First-principles data

Cd4ZnS4Te (I-4m2), Se substituting for S (next to 4 Cd), 1 in 12 | DFT (PBEsol) | energy of substitution: 0.15 eV
Mg-Cu compound MgCu2 (#194), (10-10) slab, film thickness 12.8 Å | HISS | calculated Eg: 0.00 eV; vs observed: bulk MgCu2 (Fd-3m): band gap 0 eV (metallic, no gap)
chalcopyrite CuBSe2 (#122) | HISS | calculated minimum direct band gap: 2.771 eV
SnGeSeTe (#9), (010) slab, film thickness 12.6 Å | hybrid DFT (HSE06) | EA: 4.03 eV
Ti6MnP2 (P31m), Hf substituting for Ti (12-fold site), 1 in 18 | HSEsol (remark: doubtful: the cell isn't fully relaxed) | N(E) within ~0.4 eV of EF: 0.433 states/eV per atom
BaPtNiAl5 (Imm2) | WC | N(E) within ~0.2 eV of EF: 0.322 states/eV per atom
ordered Mg0.5Zn0.5Se (#8), aluminum at the zinc position (site 1 of 2), +0.8% (10-10) biaxial strain ({211} of the parent cubic lattice), 1 out of 8 replaced | DD-r2SCANH | calculated electronic gap between occupied and empty levels: 0.000 eV
Zr3Pd2Al (P4/mmm), Ta substituting for Zr (next to 4 Al, 4 Pd and 4 Zr), 1 in 12 | HSE03 | N(E) within ~0.4 eV of EF: 0.763 states/eV per atom
Nb-Ir-Rh compound Nb2Ir9Rh (#123), gold at the iridium position (site 2 of 4), 2.78% Au substitution | DFT (r2SCAN) | lattice parameter a: 3.882 Å | c-axis length: 11.67 Å | mean dopant-site bond length (CN = 12): 2.794 Å | relative change in volume per atom: 0.403 %
cadmium zinc sulfide (CdZn5S6) (#8), neutral sulfur vacancy (site 4 of 6), 48 atoms per supercell, pure elements as reference | r2SCAN+SOC (remark: doubtful: it includes the strain energy of another functional's geometry) | E_form: 4.02 eV
Sc-Hf-Zn compound ScHfZn2 (#225) | hybrid DFT (HSE06) (remark: doubtful: it includes the strain energy of another functional's geometry) | formation energy per atom: -0.26 eV per atom
Sc-Hf-Zr compound Sc3Hf4Zr4 (#71), (001) slab, film thickness 17.4 Å | TASK | work function Φ: 2.92 eV
potassium lithium palladium chloride (KLiPdCl6) (#149) | HISS (remark: doubtful) | hole effective mass mh* harmonically averaged over directions: 1.759 m_e
platinum tin selenide (PtSnSe) (#29), (100) slab, film thickness 12.5 Å | hybrid DFT (HSE06) | calculated minimum direct band gap: 0.247 eV
orthorhombic LuFeO3 (#62) | r2SCAN+rVV10 (remark: doubtful: it includes the strain energy of another functional's geometry) | formation energy per atom: -2.79 eV per atom
CdSnAsSb (R3m) | hybrid DFT (HSE06) | calculated Eg: 0.00 eV